## (112̄0) AuCa₂O₂Br surface [R3̄m], 3.8 Å film
WC results
electron affinity (EA): 1.29 eV

## Cd4HgSeTe4 [Cm], (010) surface, 9.1 Å film
PBEsol results
electron affinity (EA): 4.04 eV

## MgTiIrAl [F-43m], (110) surface, 4.4 Å film
HSE12 results
electron affinity (EA): 3.88 eV

## CuCdAlS3 [Cm], (010) surface, 3.8 Å film
HSE06 results
electron affinity (EA): 3.19 eV

## (100) ZnLiKTe₂ surface [C2/m], 6.0 Å film
HSE12 results
electron affinity (EA): 1.86 eV

## (112̄0) NbZnF₆ surface [R3̄], 10.5 Å film
MVS results
electron affinity (EA): 3.99 eV

## InSb₃S₆ [P2₁/m], sheet, 2 layers
HISS+SOC results
remark: doubtful: the cells may differ in a second way, such as a distortion that only some of them made, so their differences needn't come from the stated change
electron affinity (EA): 4.45 eV

## CuSe2Cl [P21/c], sheet, 1 layer
PBEsol+D3 results
electron affinity (EA): 4.69 eV

## (112̄0) InScSe₂ surface [R3m], 3.8 Å film
r²SCAN results
electron affinity (EA): 3.56 eV

## Sn₂TeSe₆, neutral tin on the selenium site (Sn_Se) (next to 1 Sn and 2 Te) in a sheet, 27-atom cell
HISS results
remark: doubtful
electron affinity (EA): 4.70 eV

## mercury selenide (HgSe) [Pmmn], (100) surface plane, 4.3 Å film
r²SCAN results
electron affinity (EA): 4.13 eV

## (100) Ga₂MgGeO₆ surface [C2/c], 8.3 Å film
HSEsol results
electron affinity (EA): 4.24 eV

## (112̄0) ordered Ga₀.₇₅Al₀.₂₅As₀.₇₅Sb₀.₂₅ surface [R3m], 6.1 Å film
HSE06 results
electron affinity (EA): 4.64 eV

## (112̄0) Cd₂RaP₂ surface [P3̄m1], 6.6 Å film
r²SCAN+SOC results
electron affinity (EA): 3.12 eV

## (110) Sn₂NiRuTa₂ surface [I4̄2d], 4.3 Å film
HSE06 results
remark: doubtful
electron affinity (EA): 4.07 eV

## (100) α-tellurium dioxide surface [P4₁2₁2], 12.1 Å film
r²SCAN+D4 results
electron affinity (EA): 2.59 eV